Simulation summary

CoNiAs in Pnma was studied in PBEsol, where its volume equals 11.8 Å³ per atom.

Within rVV10, YPSe4 in P-1 is found to have a volume of 27.3 Å³ per atom.

Within HSE06, La₃In₃Sc₂O₁₂ in R3 is found to have a volume of 14.6 Å³ per atom.

Within r²SCAN+D3(BJ), CuIn2AsS2 in I-4m2 is found to have a volume of 23.2 Å³ per atom.

Within BLYP, K₂AgAuZrTe₄ in C222 is found to have a volume of 37.6 Å³ per atom.

Within HSE06, Pb₅STe₂Se₂ in Imm2 is found to have a volume of 31.0 Å³ per atom.

Co2Ni3 in I4/mmm was studied in EAM (force field), where its volume equals 11.0 Å³ per atom.

Within optB88-vdW, La₂Ir₂Al₃ in C2/m is found to have a volume of 21.3 Å³ per atom.

Ir₄CuGa₃ in Fmmm was studied in r²SCAN, where its volume equals 13.5 Å³ per atom.

Within r²SCAN, Sc₄Hf₅ZrCo₄ in P1 is found to have a volume of 19.1 Å³ per atom.

Within PBEsol, FrK₂H₃ in P3̄m1 is found to have a volume of 25.2 Å³ per atom.

Tl₂RuCl₂Br₄ in C2/m was studied in PET-OMat-S (machine-learned potential), where its volume equals 30.7 Å³ per atom.